Computed values

Compound	Case	Method	Remark	Shortest H–Ta bond length between adsorbate and surface [Å]	Shortest H–Al bond length between adsorbate and surface [Å]
H adatom on I-precovered, Al-terminated Al3Ta(110) (6.5 I/nm²)	supercell area of 1.4 nm²	rev-vdW-DF2	the surface itself rearranges; the layer rearranges into a lower form than its reference	1.84	1.97